TaWTe$_4$ [P-6m2], Sb$_\text{W}$, 1 out of 4
functional: rev-vdW-DF2
remark: doubtful
mean density of states in a window of roughly ±0.4 eV centred on E$_F$: 0.626 states/eV per atom